{"formula": "zincblende ZnSe", "case": "C_i, Δμi = 0 for all elements, relative to the elemental phases", "xc": "HSE06", "remark": "a lower state may be missing; not checked against measurements", "defect formation energy ΔHD,q (q = -1, EF = EV) [eV]": 7.76}